DFT results

compound & case & functional & remark & number of nearest neighbors of O \\
\hline
excess oxygen atom in a-TaC & mean over cells, at the most stable site & r²SCAN & a most stable site has a host atom moved to another place, and a lower one may have been missed; a learned potential made the glass & 3.3 \\